We ran detailed balance with unit sticking on rev-vdW-DF2 on HCN on Al/Cu-terminated θ-CuAl₂(101) (remark: this method missed its lab check on binding energies) and found that its log10 of the desorption rate constant in s⁻¹ at 200 °C is 1.6, its log10 of the desorption rate constant in s⁻¹ at 300 °C is 4.3 and its log10 of the desorption rate constant in s⁻¹ at 400 °C is 6.2.
When Al(acac)Cl2 adsorbed on Al-terminated Ni2Al3(10-11) (acac: acetylacetonate) is calculated with detailed balance with unit sticking on RPBE//rev-vdW-DF2 (remark: the same calculation in rev-vdW-DF2 missed its lab check on binding energies), the log10 of the desorption rate constant in s⁻¹ at 200 °C is 8.9, the log10 of the desorption rate constant in s⁻¹ at 300 °C is 10.8 and the log10 of the desorption rate constant in s⁻¹ at 400 °C is 12.0.
When Al(CH₃CH(CH₂)CH₃)2Cl/Al-terminated D0₂₃-ZrAl₃(110) is calculated with detailed balance with unit sticking on r2SCAN+rVV10//rev-vdW-DF2 (remark: the same calculation in rev-vdW-DF2 missed its lab check on binding energies; some starts fell apart, so it may be short-lived), the log10 of the desorption rate constant in s⁻¹ at 200 °C is 0.7, the log10 of the desorption rate constant in s⁻¹ at 300 °C is 3.8 and the log10 of the desorption rate constant in s⁻¹ at 400 °C is 6.0.
When Al(CH3CH(CH2)CH3)2(Me-amd) adsorbed on Al-terminated RuAl(100) (Me-amd: N,N'-dimethylacetamidinate) is calculated with detailed balance with unit sticking on r2SCAN+rVV10//rev-vdW-DF2 (remark: the same calculation in rev-vdW-DF2 missed its lab check on binding energies), the log10 of the desorption rate constant in s⁻¹ at 200 °C is 0.9.